DFT results

formula & system & functional & remark & Ta 4f binding energy relative to gas-phase TaF$_5$ (solid referenced to the Fermi level, gas to the vacuum level) [eV] & ΔE$_B$(Ta 4f) relative to the electrode-interior average without the defect [eV] & initial-state component of the Ta 4f binding-energy shift, referenced to the average peak position inside the electrode in the defect-free structure [eV] & Ta 4f BE shift due to core-hole screening, relative to the mean line inside the electrode with the defect absent [eV] \\
\hline
amorphous HfO2 between TaN(001) electrodes with 4.8 more O per nm² & Ta atom (bonded to 5 N at 1.98 to 2.40 Å and 1 O at 2.23 Å; 2.0 Å from the defect's centre; in the electrode's outer plane) at an O vacancy (2.0 Å into the amorphous HfO2 from the electrode's outer plane) in a stack & PBEsol ΔSCF on r2SCAN geometries & atoms' shifts narrowly missed their lab check; one small model of the interface; the stack has a lower, rebuilt form; includes a wider rearrangement of the stack; atoms move off their sites; a lower structure may be missing & -11.30 & 0.09 & 0.05 & 0.04 \\